ScAlO3 (scandium aluminum oxide) (space group R3c), uniaxial [11-20] strain of +1.2% | PBE (remark: doubtful) | CBM effective mass: 2.75 m0